{"compound": "MoN", "space_group": "Pnma", "system": "Cl trapped at a vacancy of Mo, Cl next to 5 Mo and 6 N, host N displaced off the lattice sites", "method": "r2SCAN", "remark": "not checked against measurements; the small cell strains the interstitial, raising its energy", "binding energy of interstitial Cl to the vacancy (positive if they attract, without zero-point energy) [eV]": 2.12, "binding energy of interstitial Cl to the vacancy (positive if they attract, with zero-point energy) [eV]": 2.13}
{"compound": "TiAlN₂", "space_group": "No. 141", "system": "one Cl atom captured by the Ti monovacancy, Cl next to 6 N, 3 Ti and 1 Al, with one Al shifted from its own site onto an Ti site", "method": "RPBE on rescaled r2SCAN geometries", "remark": "not checked against measurements; the small cell strains the interstitial, raising its energy; the lone vacancy reconstructs, with one Al atom moved from its own site to a site of Ti", "binding energy of interstitial Cl to the vacancy (positive if they attract, without zero-point energy) [eV]": 1.41, "binding energy of interstitial Cl to the vacancy (positive if they attract, with zero-point energy from r2SCAN) [eV]": 1.41}
{"compound": "Ti₂AlC", "space_group": "No. 194", "system": "one Cl atom captured by the C monovacancy, Cl adjacent to 6 Ti", "method": "PBEsol on rescaled r2SCAN geometries", "remark": "not checked against measurements", "binding energy of interstitial Cl to the vacancy (positive if they attract, without zero-point energy) [eV]": 2.55, "binding energy of interstitial Cl to the vacancy (positive if they attract, with zero-point energy from r2SCAN) [eV]": 2.53}
{"compound": "CoSi", "space_group": "No. 198", "system": "one Cl atom captured by the Si monovacancy, Cl adjacent to 7 Co and 3 Si", "method": "PBEsol on rescaled r2SCAN geometries", "remark": "not checked against measurements; the small cell strains the interstitial, raising its energy", "binding energy of interstitial Cl to the vacancy (positive if they attract, without zero-point energy) [eV]": 7.04, "binding energy of interstitial Cl to the vacancy (positive if they attract, with zero-point energy from r2SCAN) [eV]": 7.07}